V2B3 [Cmcm], +3% uniaxial strain along [100], other dimensions held
functional: hybrid DFT (HSE06)
calculated E_g: 0.0 eV